{"compound": "Rb4AuCl5", "space_group": "C2/m", "method": "r2SCAN+rVV10", "density [g/cm³]": 4.04, "energy above competing phases [meV/atom]": 35, "cohesive energy [eV/atom]": 3.25}
{"compound": "cubic lithium gallate", "space_group": "No. 227", "method": "r2SCAN meta-GGA", "shear modulus [GPa]": 96, "Young's modulus [GPa]": 238}
{"compound": "rhombohedral ordered KBr0.5Cl0.5", "space_group": "No. 166", "method": "HSEsol", "calculated least direct gap [eV]": 5.71, "density [g/cm³]": 2.46, "energy above competing phases [meV/atom]": 3}
{"compound": "trigonal CaBe2P2", "space_group": "No. 164", "method": "LAK", "density [g/cm³]": 2.47, "energy above competing phases [meV/atom]": -115}